According to RPBE, atomic O adsorbed on Pt(111), with a quarter layer of O in fcc hollows (2×2) (surface concentration 0.94E14 cm-2) has a d_min(O_ads-Pt_surf) of 2.03 Å.